DFT results

Pb2AgTlCl6 (R3, #146); r²SCAN+rVV10; electron density-of-states effective mass 5.1 mₑ; effective DOS N_c (T = 300 K) 2.9e+20 cm⁻³; CB1–CB2 separation 0.18 eV; hole effective mass m_p* 8.9 mₑ; m_h* (DOS) 14 mₑ; VB effective density of states at 300 K 1.3e+21 cm⁻³
PuCuKTe3 (Cmcm, #63); r²SCAN+rVV10; electron density-of-states effective mass 11 mₑ; effective DOS N_c (T = 300 K) 9.6e+20 cm⁻³; energy distance to the next-lowest conduction band with the same spin orientation 0.00 eV; hole effective mass m_p* 2.3 mₑ; m_h* (DOS) 5.0 mₑ; VB effective density of states at 300 K 2.8e+20 cm⁻³